First-principles data

* HgCd₂SSe₂ (space group I-4m2): r²SCAN mean electron mass 0.06 electron masses
* Al₂GeSiO₇ (space group Cm): rev-vdW-DF2 mean electron mass 0.44 electron masses
* Y2HfGeO7 (space group Cm): GGA-PBE mean electron mass 0.49 electron masses
* PZT 50/50 (space group P4mm), +1.6% (001) biaxial strain: GGA-PBEsol (remark: doubtful) mean electron mass 0.84 electron masses
* AlGaN2 (space group P3m1), -1% uniaxial strain along [1-100]: optB86b-vdW mean electron mass 0.24 electron masses
* ScSbO₄ (space group Cmmm), strained +3.6% in shear between [001] and [010]: mBJ (remark: doubtful: the differences between the cells may be largely numerical noise or rounding) mean electron mass 0.43 electron masses
* SnSi₅ (space group I-4m2): LAK mean electron mass 0.30 electron masses
* ZrGe₃O₈ (space group C222), -3% (100) biaxial strain, out-of-plane dimension fixed: GGA-PBEsol mean electron mass 0.43 electron masses
* cubic perovskite calcium hafnate (space group Pm-3m), at 6 GPa: WC mean electron mass 0.48 electron masses
* ZrTi₂O₆ (space group Immm), lattice fixed to that of Hf₂ZrO₆: GGA-PBEsol (remark: doubtful) mean electron mass 1.49 electron masses
* Ba3Sn2 (space group P43212), -1.5% uniaxial strain along [001], other dimensions held: PBE+D3(BJ) (remark: doubtful: the k-points may have missed a band edge, or a crossing of bands) mean electron mass 1.46 electron masses
* Sn₃SiO₈ (space group R-3), ε_[11-20] = +2%, uniaxial: vdW-DF-cx mean electron mass 0.13 electron masses